First-principles data

## YCrS3 (Pnma)
r2SCAN+rVV10 results
total magnetic moment per atom: 0.0 Bohr magnetons per atom